{"compound": "rhombohedral AlAsInP", "space_group": "R3m", "system": "-1.5% biaxial strain in (0001), no Poisson relaxation", "method": "DFT-LDA", "remark": "without LO-TO splitting", "highest Γ-point phonon frequency [cm⁻¹]": 407}